Calculated properties

Task: estimate the r2SCAN+rVV10 result for a chemically disordered alloy of SnS0.1Se0.9 in Pnma.
Answer: heat of mixing 1.4 meV/atom, solid-solution interaction parameter W 0.032 eV per shared site, density 5.94 g cm⁻³ and excess volume relative to Vegard's law 0.3 %

Task: estimate the r²SCAN result for a chemically disordered alloy of Y5Si1.5Ga1.5 in P63/mcm.
Answer: heat of mixing -8.4 meV/atom, solid-solution interaction parameter W -0.089 eV per shared site, net spin magnetization 0.01 μB/atom, density 4.79 g cm⁻³ and excess volume relative to Vegard's law -0.1 %

Task: estimate the r2SCAN+U result for a chemically disordered alloy of Sr0.75Ca0.25V3O7 in Pnma.
Answer: heat of mixing 2.3 meV/atom, solid-solution interaction parameter W 0.133 eV per shared site, net spin magnetization 0.00 μB/atom, density 3.81 g cm⁻³ and excess volume relative to Vegard's law -0.5 %

Q: What does r²SCAN give for a chemically disordered alloy of In0.625V0.375N in P63mc (remark: The cell didn't keep the structure that is given, since its atoms moved up to 0.9 Å from their sites, so its values are those of a distorted form)?
A: The heat of mixing is 184.1 meV/atom, the solid-solution interaction parameter W is 1.571 eV per shared site, the density is 6.19 g cm⁻³ and the excess volume relative to Vegard's law is 4.5 %.

Q: What does r2SCAN+rVV10 give for a chemically disordered alloy of Mg0.25Zn0.75Se in P63mc?
A: The heat of mixing is 10.7 meV/atom, the solid-solution interaction parameter W is 0.114 eV per shared site, the density is 4.77 g cm⁻³ and the excess volume relative to Vegard's law is 0.0 %.

Q: What does r2SCAN+rVV10 give for a chemically disordered alloy of Cd0.364Zn0.636Se in P63mc?
A: The heat of mixing is 10.7 meV/atom, the solid-solution interaction parameter W is 0.093 eV per shared site, the density is 5.48 g cm⁻³ and the excess volume relative to Vegard's law is -0.3 %.

Q: What does r2SCAN+rVV10 give for a random alloy of ZnSn0.75Si0.25As2 in I-42d?
A: The heat of mixing is 8.5 meV/atom, the solid-solution interaction parameter W is 0.182 eV per shared site, the density is 5.39 g cm⁻³ and the excess volume relative to Vegard's law is 0.0 %.

Task: estimate the r2SCAN+rVV10 result for a chemically disordered alloy of Sn0.762Nb0.238Se2 in P-3m1.
Answer: heat of mixing 29.4 meV/atom, solid-solution interaction parameter W 0.485 eV per shared site, net spin magnetization 0.02 μB/atom, density 5.76 g cm⁻³ and excess volume relative to Vegard's law 2.9 %

Q: What does r2SCAN+rVV10 give for a chemically disordered alloy of Cd0.625Zn0.375S in P63mc?
A: The heat of mixing is 14.7 meV/atom, the solid-solution interaction parameter W is 0.125 eV per shared site, the density is 4.63 g cm⁻³ and the excess volume relative to Vegard's law is -0.2 %.

Q: What does r²SCAN give for a chemically disordered alloy of Ca0.754Mg0.246O in Fm-3m?
A: The heat of mixing is 75.4 meV/atom, the solid-solution interaction parameter W is 0.813 eV per shared site, the density is 3.40 g cm⁻³ and the excess volume relative to Vegard's law is 1.5 %.

Q: What does r²SCAN give for a chemically disordered alloy of Mn0.25Ta0.75CoGe in Pnma?
A: The heat of mixing is 33.2 meV/atom, the solid-solution interaction parameter W is 0.532 eV per shared site, the net spin magnetization is 0.45 μB/atom, the density is 11.3 g cm⁻³ and the excess volume relative to Vegard's law is 1.4 %.

Task: estimate the r²SCAN result for a random alloy of MgSi0.75Ge0.25P2 in I-42d.
Answer: heat of mixing 0.6 meV/atom, solid-solution interaction parameter W 0.014 eV per shared site, density 2.46 g cm⁻³ and excess volume relative to Vegard's law 0.0 %

Q: What does r²SCAN give for a random alloy of Cu2Cd0.75Mn0.25SiS4 in Pmn21?
A: The heat of mixing is 0.9 meV/atom, the solid-solution interaction parameter W is 0.038 eV per shared site, the net spin magnetization is 0.00 μB/atom, the density is 4.18 g cm⁻³ and the excess volume relative to Vegard's law is 0.0 %.

Task: estimate the r2SCAN+rVV10 result for a chemically disordered alloy of Cd0.371Zn0.629Te in F-43m.
Answer: heat of mixing 9.1 meV/atom, solid-solution interaction parameter W 0.078 eV per shared site, density 5.75 g cm⁻³ and excess volume relative to Vegard's law -0.3 %

Task: estimate the r2SCAN+U result for a chemically disordered alloy of Co0.25Mg0.75F2 in P42/mnm.
Answer: heat of mixing 2.1 meV/atom, solid-solution interaction parameter W 0.034 eV per shared site, density 3.55 g cm⁻³ and excess volume relative to Vegard's law 0.2 %

Q: What does r²SCAN give for a chemically disordered alloy of Mo0.238V0.762Si2 in P6222?
A: The heat of mixing is 0.4 meV/atom, the solid-solution interaction parameter W is 0.007 eV per shared site, the net spin magnetization is 0.00 μB/atom, the density is 5.13 g cm⁻³ and the excess volume relative to Vegard's law is 0.2 %.

Q: What does r²SCAN give for a random alloy of Gd2Ti1.5Sn0.5O7 in Fd-3m?
A: The heat of mixing is 3.9 meV/atom, the solid-solution interaction parameter W is 0.114 eV per shared site, the net spin magnetization is 0.00 μB/atom, the density is 6.87 g cm⁻³ and the excess volume relative to Vegard's law is 0.0 %.

Task: estimate the r²SCAN result for a chemically disordered alloy of Gd2TiSnO7 in Fd-3m.
Answer: heat of mixing 5.4 meV/atom, solid-solution interaction parameter W 0.119 eV per shared site, net spin magnetization 0.00 μB/atom, density 7.14 g cm⁻³ and excess volume relative to Vegard's law 0.2 %

Q: What does r²SCAN give for a chemically disordered alloy of Ag0.467Cu1.533ZnSnS4 in I-42m?
A: The heat of mixing is 5.7 meV/atom, the solid-solution interaction parameter W is 0.128 eV per shared site, the density is 4.66 g cm⁻³ and the excess volume relative to Vegard's law is -0.2 %.

Q: What does r²SCAN give for a random alloy of Ti0.5Mg0.5B2 in P6/mmm?
A: The heat of mixing is 58.9 meV/atom, the solid-solution interaction parameter W is 0.707 eV per shared site, the density is 3.56 g cm⁻³ and the excess volume relative to Vegard's law is -0.5 %.

Q: What does r2SCAN+U give for a chemically disordered alloy of V1.5Rh0.5O3 in C2/c?
A: The heat of mixing is -2.2 meV/atom, the solid-solution interaction parameter W is -0.030 eV per shared site, the net spin magnetization is 0.00 μB/atom, the density is 5.71 g cm⁻³ and the excess volume relative to Vegard's law is -0.2 %.

Task: estimate the r²SCAN result for a random alloy of Sc0.5Mg0.5B2 in P6/mmm.
Answer: heat of mixing 0.5 meV/atom, solid-solution interaction parameter W 0.006 eV per shared site, density 3.17 g cm⁻³ and excess volume relative to Vegard's law 0.2 %

Task: estimate the r²SCAN result for a chemically disordered alloy of Mn0.25Y0.75CoGe in Pnma (remark: One of its two starts of the spins gave no result, and may have been far lower, so its energies are only upper limits).
Answer: heat of mixing 43.4 meV/atom, solid-solution interaction parameter W 0.695 eV per shared site, density 6.99 g cm⁻³ and excess volume relative to Vegard's law 1.5 %

Task: estimate the r²SCAN result for a random alloy of CuIn0.625B0.375S2 in I-42d.
Answer: heat of mixing 62.0 meV/atom, solid-solution interaction parameter W 1.058 eV per shared site, density 4.60 g cm⁻³ and excess volume relative to Vegard's law 0.2 %

Q: What does r²SCAN give for a chemically disordered alloy of Fe0.25Ti0.75Pt3 in Pm-3m?
A: The heat of mixing is -16.9 meV/atom, the solid-solution interaction parameter W is -0.360 eV per shared site, the density is 17.63 g cm⁻³ and the excess volume relative to Vegard's law is 0.0 %.

Q: What does r2SCAN+U give for a chemically disordered alloy of YCr0.5P0.5O4 in I4122?
A: The heat of mixing is 3.9 meV/atom, the solid-solution interaction parameter W is 0.094 eV per shared site, the net spin magnetization is 0.08 μB/atom, the density is 4.28 g cm⁻³ and the excess volume relative to Vegard's law is 0.1 %.

Q: What does r2SCAN+rVV10 give for a chemically disordered alloy of Ga0.489In0.511Sb in F-43m?
A: The heat of mixing is 13.5 meV/atom, the solid-solution interaction parameter W is 0.108 eV per shared site, the density is 5.65 g cm⁻³ and the excess volume relative to Vegard's law is 0.0 %.

Task: estimate the r2SCAN+rVV10 result for a chemically disordered alloy of ZrTe0.75Se2.25 in P21/m.
Answer: heat of mixing 16.9 meV/atom, solid-solution interaction parameter W 0.120 eV per shared site, density 5.85 g cm⁻³ and excess volume relative to Vegard's law 2.0 %

Task: estimate the r2SCAN+rVV10 result for a random alloy of Ba0.312Sr2.688GeO in Pnma.
Answer: heat of mixing 7.7 meV/atom, solid-solution interaction parameter W 0.138 eV per shared site, density 4.70 g cm⁻³ and excess volume relative to Vegard's law 0.1 %

Task: estimate the r2SCAN+rVV10 result for a chemically disordered alloy of Ge0.875Fe0.125Se2 in I-42d.
Answer: heat of mixing 16.9 meV/atom, solid-solution interaction parameter W 0.464 eV per shared site, net spin magnetization 0.00 μB/atom, density 4.78 g cm⁻³ and excess volume relative to Vegard's law 0.2 %

Q: What does r²SCAN give for a chemically disordered alloy of Mn0.222Pd0.778NiAs in P-62m?
A: The heat of mixing is 4.2 meV/atom, the solid-solution interaction parameter W is 0.074 eV per shared site, the density is 9.23 g cm⁻³ and the excess volume relative to Vegard's law is -0.3 %.

Q: What does r²SCAN give for a chemically disordered alloy of Ti0.25V0.75Au4 in I4/m?
A: The heat of mixing is 1.3 meV/atom, the solid-solution interaction parameter W is 0.034 eV per shared site, the density is 16.38 g cm⁻³ and the excess volume relative to Vegard's law is -0.1 %.